At the DLPNO-CCSD(T)/CBS//B3LYP-D4 plus ωB97M-V/SMD solvation level, Br2 + Cd(OH)(SH)(H2O)2 → SHBr + CdBr(OH)(H2O)2 (in water) (solutes in molecular (undissociated) form, 1 M in pure water, implicit solvation only) (remark: checked against only a few measurements) shows a Gibbs energy of reaction at 25 °C of -91.4 kJ/mol. According to ωB97M-V/C-PCM//B3LYP-D4, H2O2 + Cd(OH)(SeH)(H2O)2 → H2O + Cd(OH)(OSeH)(H2O)2 (in water) (solutes in molecular (undissociated) form, 1 M in pure water, implicit solvation only) (remark: checked against only a few measurements) has a Gibbs energy of reaction at 25 °C of -110.9 kJ/mol. According to LC-ωPBE-D3(BJ)/SMD//B3LYP-D4, the conversion of [SiF3(BH3)]⁻ and H2O to [BH4]⁻ and SiF3(OH) in water (solutes in molecular (undissociated) form, 1 M in pure water, implicit solvation only) (remark: checked against only a few measurements) has a Gibbs energy of reaction at 25 °C of -42.0 kJ/mol. According to ωB97M-V/SMD//B3LYP-D4, HF + SiF3(SiH2F) → SiH3F + SiF4 (in water) (solutes in molecular (undissociated) form, 1 M in pure water, implicit solvation only) (remark: checked against only a few measurements; the continuum hydrates HF too weakly) has a Gibbs energy of reaction at 25 °C of -148.4 kJ/mol and an electronic energy of reaction of -142.3 kJ/mol. According to ωB97M-V/C-PCM//B3LYP-D4, H3PO4 + Al(OH)2(AsH2)(H2O) → P(O)(OH)2(OAl(OH)2(H2O)) + AsH3 in water (solutes in molecular (undissociated) form, 1 M in pure water, implicit solvation only) (remark: checked against only a few measurements) has a Gibbs energy of reaction at 25 °C of -127.7 kJ/mol. According to LC-ωPBE-D3(BJ)/SMD//B3LYP-D4, the aqueous reaction SiF(OH)2(CH3) + H2O2 → SiF(OH)2(OCH3) + H2O (undissociated molecules at 1 mol/L in pure water, no explicit solvent) (remark: checked against only a few measurements) has a Gibbs energy of reaction at 25 °C of -319.3 kJ/mol. At the r2SCAN-D4/SMD//B3LYP-D4 level, the reaction Si(NH2)3(OSi(OH)3) + H2O → Si(OH)(NH2)3 + Si(OH)4 in aqueous solution (solutes in molecular (undissociated) form, 1 M in pure water, implicit solvation only) (remark: checked against only a few measurements) shows a Gibbs energy of reaction at 25 °C of 7.6 kJ/mol. At the DLPNO-CCSD(T)/CBS//B3LYP-D4 plus ωB97M-V/SMD solvation level, the aqueous reaction HF + Al(OH)2(PH2)(H2O) → PH3 + AlF(OH)2(H2O) (undissociated molecules at 1 mol/L in pure water, no explicit solvent) (remark: checked against only a few measurements; the continuum hydrates HF too weakly) shows a Gibbs energy of reaction at 25 °C of -150.6 kJ/mol. At the LC-ωPBE-D3(BJ)/SMD//B3LYP-D4 level, the aqueous reaction HF + H7FO6Si5 (SMILES F[Si]12O[SiH2]O[SiH](O[SiH2]O1)O[SiH2]O2) → H8F2O6Si5 (SMILES O[SiH2]O[SiH]1O[SiH2]O[Si](F)(F)O[SiH2]O1) (solutes in molecular (undissociated) form, 1 M in pure water, implicit solvation only) (remark: checked against only a few measurements; the continuum hydrates HF too weakly) shows a Gibbs energy of reaction at 25 °C of -6.3 kJ/mol. According to DLPNO-CCSD(T)/CBS//B3LYP-D4 plus ωB97M-V/SMD solvation, CH3COOH + Si(OH)(NHSiH3)3 → Si(OH)(NHSiH3)2(OC(O)(CH3)) + SiH3(NH2) in water (solutes in molecular (undissociated) form, 1 M in pure water, implicit solvation only) (remark: checked against only a few measurements) has a Gibbs energy of reaction at 25 °C of -15.6 kJ/mol. According to ωB97M-V/C-PCM//B3LYP-D4, the aqueous reaction H2O2 + H16Ge10 (SMILES [GeH2]1[GeH]2[GeH2][GeH]3[GeH2][GeH]1[GeH2][GeH]([GeH2]2)[GeH2]3) → H2O + H16Ge10O (SMILES [O]1[GeH2][GeH]2[GeH2][GeH]3[GeH2][GeH]1[GeH2][GeH]([GeH2]2)[GeH2]3) (solutes in molecular (undissociated) form, 1 M in pure water, implicit solvation only) (remark: checked against only a few measurements) has a Gibbs energy of reaction at 25 °C of -318.6 kJ/mol. According to ωB97M-V/C-PCM//B3LYP-D4, CH3C(O)OOH + Si(OH)(GeH3)2(SiH3) → CH3COOH + Si(OH)(GeH3)(SiH3)(OGeH3) (in water) (solutes in molecular (undissociated) form, 1 M in pure water, implicit solvation only) (remark: checked against only a few measurements) has a Gibbs energy of reaction at 25 °C of -443.6 kJ/mol. According to DLPNO-CCSD(T)/CBS//B3LYP-D4 plus ωB97M-V/SMD solvation, the aqueous reaction Si(OH)2(OSiH3)(CH2NH2) + H3PO4 → Si(OH)2(CH2NH2)(OP(O)(OH)2) + SiH3(OH) (undissociated molecules at 1 mol/L in pure water, no explicit solvent) (remark: checked against only a few measurements) has a Gibbs energy of reaction at 25 °C of -52.9 kJ/mol. At the DLPNO-CCSD(T)/CBS//B3LYP-D4 plus ωB97M-V/SMD solvation level, H2O2 + HfF3(NH2) → NH3 + HfF3(OOH) (in water) (solutes in molecular (undissociated) form, 1 M in pure water, implicit solvation only) (remark: checked against only a few measurements) shows a Gibbs energy of reaction at 25 °C of -78.4 kJ/mol. At the ωB97M-V/SMD//B3LYP-D4 level, H2O2 + SiF(OH)2(GeH3) → H2O + SiF(OH)2(OGeH3) (in water) (solutes in molecular (undissociated) form, 1 M in pure water, implicit solvation only) (remark: checked against only a few measurements) shows a Gibbs energy of reaction at 25 °C of -471.4 kJ/mol and an electronic energy of reaction of -486.8 kJ/mol. At the PBE0-D3(BJ)/SMD//B3LYP-D4 level, HF + Si(OH)2(OSiH3)(CH2NH2) → SiF(OH)2(CH2NH2) + SiH3(OH) (in water) (solutes in molecular (undissociated) form, 1 M in pure water, implicit solvation only) (remark: checked against only a few measurements; the continuum hydrates HF too weakly) shows a Gibbs energy of reaction at 25 °C of -29.4 kJ/mol. According to DLPNO-CCSD(T)/CBS//B3LYP-D4 plus ωB97M-V/SMD solvation, the aqueous reaction S(O)2(OH)(OOH) + H14Si9 (SMILES [SiH2]1[SiH]2[SiH2][SiH]3[SiH2][SiH]1[SiH2][SiH]3[SiH2]2) → H2SO4 + H14OSi9 (SMILES O[Si]12[SiH2][SiH]3[SiH2][SiH]([SiH2][SiH]1[SiH2]3)[SiH2]2) (solutes in molecular (undissociated) form, 1 M in pure water, implicit solvation only) (remark: checked against only a few measurements) has a Gibbs energy of reaction at 25 °C of -424.2 kJ/mol. According to LC-ωPBE-D3(BJ)/SMD//B3LYP-D4, SiF2(OH)(CH3) + S(O)2(OH)(OOH) → SiF2(OH)(OCH3) + H2SO4 (in water) (solutes in molecular (undissociated) form, 1 M in pure water, implicit solvation only) (remark: checked against only a few measurements) has a Gibbs energy of reaction at 25 °C of -339.5 kJ/mol. According to ωB97M-V/C-PCM//B3LYP-D4, SiH2(NH2)(SiH3) + H2O → SiH2(OH)(NH2) + SiH4 (in water) (solutes in molecular (undissociated) form, 1 M in pure water, implicit solvation only) (remark: checked against only a few measurements) has a Gibbs energy of reaction at 25 °C of -120.3 kJ/mol. At the ωB97M-V/C-PCM//B3LYP-D4 level, SiF3(NHSiF3) + H2O → SiF3(NH2) + SiF3(OH) (in water) (solutes in molecular (undissociated) form, 1 M in pure water, implicit solvation only) (remark: checked against only a few measurements) shows a Gibbs energy of reaction at 25 °C of -57.0 kJ/mol. At the LC-ωPBE-D3(BJ)/SMD//B3LYP-D4 level, S(O)2(OH)(OOH) + GeH(OH)(GeH3)2 → H2SO4 + GeH(OH)(GeH3)(OGeH3) (in water) (solutes in molecular (undissociated) form, 1 M in pure water, implicit solvation only) (remark: checked against only a few measurements) shows a Gibbs energy of reaction at 25 °C of -392.0 kJ/mol. At the ωB97M-V/SMD//B3LYP-D4 level, the aqueous reaction SiF3(Ge(GeH3)3) + H2O2 → SiF3(OGe(GeH3)3) + H2O (undissociated molecules at 1 mol/L in pure water, no explicit solvent) (remark: checked against only a few measurements) shows a Gibbs energy of reaction at 25 °C of -448.4 kJ/mol and an electronic energy of reaction of -461.0 kJ/mol. At the PBE0-D3(BJ)/SMD//B3LYP-D4 level, the aqueous reaction H3PO4 + Zn(OH)(SeH)(H2O)2 → Zn(OH)(OP(O)(OH)2)(H2O)2 + SeH2 (solutes in molecular (undissociated) form, 1 M in pure water, implicit solvation only) (remark: checked against only a few measurements) shows a Gibbs energy of reaction at 25 °C of -6.0 kJ/mol. At the DLPNO-CCSD(T)/CBS//B3LYP-D4 plus ωB97M-V/SMD solvation level, SiF3(SiH2CH3) + H2O → SiH3(CH3) + SiF3(OH) (in water) (solutes in molecular (undissociated) form, 1 M in pure water, implicit solvation only) (remark: checked against only a few measurements) shows a Gibbs energy of reaction at 25 °C of -118.6 kJ/mol. At the r2SCAN-D4/SMD//B3LYP-D4 level, HF + Cd(OH)(SeH)(H2O)2 → CdF(OH)(H2O)2 + SeH2 (in water) (solutes in molecular (undissociated) form, 1 M in pure water, implicit solvation only) (remark: checked against only a few measurements; the continuum hydrates HF too weakly) shows a Gibbs energy of reaction at 25 °C of 41.6 kJ/mol. According to r2SCAN-D4/SMD//B3LYP-D4, the aqueous reaction HF + SiH2F(SiH3) → SiHF2(SiH3) + H2 (undissociated molecules at 1 mol/L in pure water, no explicit solvent) (remark: checked against only a few measurements; the continuum hydrates HF too weakly) has a Gibbs energy of reaction at 25 °C of -114.7 kJ/mol. At the ωB97M-V/SMD//B3LYP-D4 level, the aqueous exchange reaction with reactants H3PO4 + W(O)2(OH)(NHW(O)2(OH)) and products W(O)2(OH)(OP(O)(OH)2) + W(O)2(OH)(NH2) (solutes in molecular (undissociated) form, 1 M in pure water, implicit solvation only) (remark: checked against only a few measurements) shows a Gibbs energy of reaction at 25 °C of -37.6 kJ/mol and an electronic energy of reaction of -46.1 kJ/mol. At the DLPNO-CCSD(T)/CBS//B3LYP-D4 plus ωB97M-V/SMD solvation level, the aqueous reaction H2O2 + Si(OH)3(OSc(OH)2(H2O)) → Sc(OH)2(OOH)(H2O) + Si(OH)4 (undissociated molecules at 1 mol/L in pure water, no explicit solvent) (remark: checked against only a few measurements) shows a Gibbs energy of reaction at 25 °C of 5.7 kJ/mol. At the ωB97M-V/C-PCM//B3LYP-D4 level, the aqueous reaction H2O2 + SiH(OH)2(NHSiH3) → SiH3(NH2) + SiH(OH)2(OOH) (undissociated molecules at 1 mol/L in pure water, no explicit solvent) (remark: checked against only a few measurements) shows a Gibbs energy of reaction at 25 °C of -18.2 kJ/mol. At the ωB97M-V/C-PCM//B3LYP-D4 level, the aqueous reaction Si(OH)2(OSiH3)(C(CH3)3) + H3PO4 → Si(OH)2(C(CH3)3)(OP(O)(OH)2) + SiH3(OH) (solutes in molecular (undissociated) form, 1 M in pure water, implicit solvation only) (remark: checked against only a few measurements) shows a Gibbs energy of reaction at 25 °C of 8.9 kJ/mol. At the ωB97M-V/C-PCM//B3LYP-D4 level, the aqueous exchange reaction with reactants H3PO4 + ZrF3(OSi(OH)3) and products ZrF3(OP(O)(OH)2) + Si(OH)4 (solutes in molecular (undissociated) form, 1 M in pure water, implicit solvation only) (remark: checked against only a few measurements) shows a Gibbs energy of reaction at 25 °C of 5.6 kJ/mol. According to LC-ωPBE-D3(BJ)/SMD//B3LYP-D4, the reaction HF + Sc(OH)2(NHScF(OH)(H2O))(H2O) → Sc(OH)2(NH2)(H2O) + ScF2(OH)(H2O) in water (solutes in molecular (undissociated) form, 1 M in pure water, implicit solvation only) (remark: checked against only a few measurements; the continuum hydrates HF too weakly) has a Gibbs energy of reaction at 25 °C of -118.2 kJ/mol.